Calculated properties

With SCAN+rVV10, we obtain for cubic RhPtAl₂ (Fm3̄m) (using the RhNiAl₂ cell parameters) a DOS near EF (about ±0.2 eV) of 0.599 states/eV per atom and a mean Fermi velocity ⟨vF⟩ of 4.894 10⁵ m/s.
With GGA-PBEsol, we obtain for tetragonal Sr₂MnMoO₆ (I4/m) (remark: doubtful) a theoretical bandgap of 0.0 eV.
Calculations on trigonal HgInTeI (P3m1) ((0001)-plane biaxial strain: +1.6%) with optB88-vdW yield a theoretical bandgap of 0.5 eV.
With PET-OMAD-S (machine-learned potential), we obtain for Lu2Si2O7 (C2/m) (+2.25% shear strain between [001] and [010]) a strain energy of 1.427 meV per atom and a shearing stress (τ) of 1.598 GPa.